Calculated properties

| crystal | space group | case | functional | remark | result |
|---|---|---|---|---|---|
| tetragonal FrLiHgSe2 | I-4m2 | (100) slab, t_film = 8.8 Å | TASK | - | calculated bandgap energy 2.31 eV |
| hexagonal Mg2MnNi3 | P63/mmc | (10-10) slab, t_film = 12.7 Å | DFT-PBEsol | - | magnetic moment per atom 0.64 μB/atom |
| SrY4In5 | P4/mmm | (101) surface, 11.1 Å film | DFT-HSE06 | - | calculated bandgap energy 0.00 eV |
| CsSrN9 | C2/c | C substituting for N (site 2 of 5), 1 in 36 | HISS | doubtful | calculated widest band gap in the vicinity of the Fermi level 2.947 eV |